Computed values

GeP (germanium phosphide) in P3̄m1, isolated sheet, 1-layer-thick film
functional: rev-vdW-DF2
average nearest-neighbour interatomic distance: 2.358 Å
vertical height h between the lowest and highest atoms: 4.602 Å
length of lattice vector a: 3.642 Å

AgZnAsO4 in I-4, (100) surface, 7.5 Å film
functional: r2SCAN
average nearest-neighbour interatomic distance: 1.798 Å
distance between the top and bottom atomic planes of the slab: 7.097 Å
shortest interatomic distance: 1.657 Å